Computed values

Crystal & System & Functional & Remark & Reaction barrier [eV] & E$_{b}$,rev referenced to the adsorbed products [eV] \\
\hline
hydroxylated α-cristobalite SiO$_{2}$(101) with 4.9 single silanols per nm² & reaction O-Si(OEt)3* → O-SiH(OEt)2* + MeCH=O (β-hydride elimination; following O-H* + Si(OEt)4 → O-Si(OEt)3* + EtOH; the grafted Si is bonded to one O of the surface), in-plane supercell area 1.63 nm² & r2SCAN+rVV10 & not checked against measurements & 3.20 & 1.27 \\